Computed values

| Compound | Space group | System | Method | Displacement of Al from the lattice site in charge state 0 [Å] |
|---|---|---|---|---|
| B-niobium pentoxide | C2/c | Al incorporated on the Nb sublattice | DD-RSH-CAM | 0.33 |